Within revTPSS, BiCu6In [Pmm2] (remark: doubtful: it includes the strain energy of another functional's geometry) is found to have a formation energy of 0.08 eV/atom.
Within PBEsol, InMg10Pb [P-62m] is found to have a formation energy of -0.04 eV/atom.
AlGa3N4 [Cm] was studied in PBE (remark: doubtful: it includes the strain energy of another functional's geometry), where its formation energy equals -0.58 eV/atom.
Cl9Rb3Sb2 [P321] was studied in PET-OMAD-S (machine-learned potential), where its formation energy equals -1.42 eV/atom.
BGa3Sb4 [R3m] was studied in PET-OMat-S (machine-learned potential), where its formation energy equals 0.11 eV/atom.
Within RPBE, O8SnTi2Zr [Pmm2] (remark: doubtful: it includes the strain energy of another functional's geometry) is found to have a formation energy of -2.57 eV/atom.
Within PBEsol, Co2Ni [P-3m1] is found to have a formation energy of 0.00 eV/atom.
Within MACE-MPA-0 (machine-learned potential), L11 CuPt [R-3m] is found to have a formation energy of -0.17 eV/atom.
Within PBE+D3(BJ), F12LiNaSb2 [R-3m] (remark: doubtful: it includes the strain energy of another functional's geometry) is found to have a formation energy of -2.38 eV/atom.
GeO8Zr3 [Pmm2] was studied in PBEsol, where its formation energy equals -3.00 eV/atom.
ClCuMgP [P4/mmm] was studied in PBE, where its formation energy equals -0.38 eV/atom.
AlCdHg4Sr2 [R-3m] was studied in WC (remark: doubtful: it includes the strain energy of another functional's geometry), where its formation energy equals -0.39 eV/atom.
Within PBEsol, NbS4W [P-6m2] (remark: doubtful: it includes the strain energy of another functional's geometry) is found to have a formation energy of -1.02 eV/atom.
TiNb3Co8 [P-4m2] was studied in optB88-vdW (remark: doubtful: it includes the strain energy of another functional's geometry), where its formation energy equals -0.23 eV/atom.
AgMn2Zn [P4/mmm] was studied in PBE (remark: doubtful: it includes the strain energy of another functional's geometry), where its formation energy equals 0.18 eV/atom.
Within PBE, AgInO [P4/mmm] is found to have a formation energy of -0.24 eV/atom.
Within r²SCAN+rVV10, Ti2CS2 [I4/mmm] is found to have a formation energy of -0.96 eV/atom.
Within LDA, HfO6PbSr2 [I4/m] (remark: doubtful: it includes the strain energy of another functional's geometry) is found to have a formation energy of -2.95 eV/atom.
WCoAl2 [P4/mmm] was studied in vdW-DF-C09 (remark: doubtful: it includes the strain energy of another functional's geometry), where its formation energy equals -0.23 eV/atom.
Within MS2, BiPdPtSb [P3m1] (remark: doubtful: it includes the strain energy of another functional's geometry) is found to have a formation energy of -0.37 eV/atom.
AsCoRu [Pnma] was studied in PBE, where its formation energy equals -0.01 eV/atom.
BaO6SrZr2 [Amm2] was studied in PBE, where its formation energy equals -3.28 eV/atom.
A nanosheet of As6SSe4Te4 was studied in r2SCAN, where its formation energy equals -0.04 eV/atom.
Within r²SCAN+rVV10, CoMgO2 [Pmn21] (remark: not the ground state; doubtful: it includes the strain energy of another functional's geometry) is found to have a formation energy of -1.95 eV/atom.